DFT results

| Compound | Symmetry | System | Method | Remark | Result | measured |
|---|---|---|---|---|---|---|
| triclinic ZrReSe$_{4}$ | P$\bar{1}$ | neutral selenium self-interstitial ($\mathrm{Se_{i}}$), calculated in a cell of 36 atoms | rVV10 | - | average DOS within approximately ±0.4 eV of the Fermi level 0.447 states/eV per atom | - |
| tetragonal MnRhPt$_{6}$ | I4/mmm | substitutional silver impurity at the rhodium site ($\mathrm{Ag_{Rh}}$), 1 out of 4 | OFR2 | - | average DOS within approximately ±0.4 eV of the Fermi level 1.072 states/eV per atom; highest spin moment of any atom 3.962 μB | - |
| SnHfTe4 | P3m1, trigonal | In replacing Sn, 1 in 4 | r2SCAN+rVV10 | - | average DOS within approximately ±0.4 eV of the Fermi level 0.307 states/eV per atom | - |
| tetragonal Ti$_{4}$VPd$_{3}$ | P4/mmm | - | r2SCAN | - | average DOS within approximately ±0.4 eV of the Fermi level 1.064 states/eV per atom | - |
| ε-Fe2N-type W$_{2}$C | - | substitutional magnesium impurity at the tungsten site ($\mathrm{Mg_{W}}$), 1 out of 18 | optB88-vdW | - | average DOS within approximately ±0.4 eV of the Fermi level 0.488 states/eV per atom | - |
| Mo3Ir | Pm-3n | Ti substituting for Mo, 1 in 24 | TM | - | average DOS within approximately ±0.4 eV of the Fermi level 1.065 states/eV per atom | - |
| B1 InAs | - | substitutional niobium impurity at the indium site ($\mathrm{Nb_{In}}$), 1 out of 16 | PBEsol | - | average DOS within approximately ±0.4 eV of the Fermi level 0.442 states/eV per atom | - |
| cubic Sc$_{4}$Si$_{3}$ | I$\bar{4}$3d | - | MS0 | - | average DOS within approximately ±0.4 eV of the Fermi level 0.441 states/eV per atom | - |
| monoclinic Ni$_{3}$Fe | Cm | - | PBEsol | - | average DOS within approximately ±0.4 eV of the Fermi level 1.067 states/eV per atom; DOS spin polarization near E$_{F}$ -59.59 %; highest spin moment of any atom 2.656 μB | Ni3Fe (phase not stated): ordered moment = 2.97 μB (for Fe, ordered alloy, order about 0.9 assumed, neutron diffraction) |
| triclinic CaAu$_{10}$Ag$_{2}$ | P$\bar{1}$ | substitutional zinc impurity at the silver site ($\mathrm{Zn_{Ag}}$), 1 out of 4 | GAM | - | average DOS within approximately ±0.4 eV of the Fermi level 0.276 states/eV per atom | - |
| rhombohedral YMo$_{6}$Se$_{8}$ | R$\bar{3}$ | substitutional phosphorus impurity at the selenium site ($\mathrm{P_{Se}}$) (next to 3 Mo and 1 Y), 1 out of 16 | vdW-DF3-opt2 | - | average DOS within approximately ±0.4 eV of the Fermi level 0.350 states/eV per atom | - |
| orthorhombic Ge$_{7}$C | Pmm2 | substitutional manganese impurity at the germanium site ($\mathrm{Mn_{Ge}}$) (site 1 of 5), 1 out of 56 | LDA | - | average DOS within approximately ±0.4 eV of the Fermi level 0.100 states/eV per atom; DOS spin polarization near E$_{F}$ 13.71 %; total spin moment per cell 3.401 μB; highest spin moment of any atom 3.823 μB | - |
| tetragonal Hf$_{4}$GeSi | P4/mcc | - | r2SCAN+rVV10+SOC | doubtful | average DOS within approximately ±0.4 eV of the Fermi level 0.368 states/eV per atom | - |
| monoclinic TiSnNbS$_{6}$ | Cm | - | HISS | - | average DOS within approximately ±0.4 eV of the Fermi level 0.255 states/eV per atom | - |
| orthorhombic Ta$_{2}$NbW$_{5}$ | Pmm2 | neutral tungsten-on-niobium antisite ($\mathrm{W_{Nb}}$), calculated in a cell of 32 atoms | SOGGA | - | average DOS within approximately ±0.4 eV of the Fermi level 0.764 states/eV per atom | - |
| tetragonal TiVGe | I4/mmm | neutral titanium-on-germanium antisite ($\mathrm{Ti_{Ge}}$), calculated in a cell of 30 atoms | HISS | - | average DOS within approximately ±0.4 eV of the Fermi level 0.451 states/eV per atom | - |
| trigonal TaB$_{2}$ | P$\bar{3}$m1 | substitutional aluminum impurity at the tantalum site ($\mathrm{Al_{Ta}}$), 1 out of 18 | HSE06 | - | average DOS within approximately ±0.4 eV of the Fermi level 0.273 states/eV per atom | - |
| tetragonal Zr$_{3}$MoRh$_{2}$ | P4/mmm | neutral vacancy on the rhodium sublattice ($\mathrm{V_{Rh}}$), calculated in a cell of 24 atoms | HSE06 | - | average DOS within approximately ±0.4 eV of the Fermi level 0.600 states/eV per atom | - |
| La2Cu2Ga | P4/mbm | - | r2SCAN | - | average DOS within approximately ±0.4 eV of the Fermi level 0.681 states/eV per atom | - |
| rhombohedral Sr$_{2}$CaNi$_{9}$ | R3m | - | PBEsol | - | average DOS within approximately ±0.4 eV of the Fermi level 1.142 states/eV per atom; DOS spin polarization near E$_{F}$ -27.79 %; highest spin moment of any atom 0.351 μB; CaNi$_{3}$–SrNi$_{3}$ mixing energy (R$\bar{3}$m endmembers as reference) 2.774 meV per atom | - |
| rhombohedral Ca$_{2}$Pt$_{3}$Cu | R$\bar{3}$m | - | LDA | - | average DOS within approximately ±0.4 eV of the Fermi level 0.499 states/eV per atom | - |
| SrMgPt2Si2 | P-3m1 | - | r2SCAN | - | average DOS within approximately ±0.4 eV of the Fermi level 0.357 states/eV per atom | - |
| cubic MnCu$_{2}$Ga | Fm$\bar{3}$m | substitutional cobalt impurity at the manganese site ($\mathrm{Co_{Mn}}$), 1 out of 8 | r2SCAN | - | average DOS within approximately ±0.4 eV of the Fermi level 0.302 states/eV per atom; DOS spin polarization near E$_{F}$ -6.45 %; total spin moment per cell 29.67 μB; highest spin moment of any atom 3.946 μB | - |
| monoclinic TaMo$_{2}$RuGe$_{8}$ | Pm | neutral vacancy on the germanium sublattice ($\mathrm{V_{Ge}}$) (site 6 of 8), calculated in a cell of 24 atoms | r2SCAN | - | average DOS within approximately ±0.4 eV of the Fermi level 0.385 states/eV per atom | - |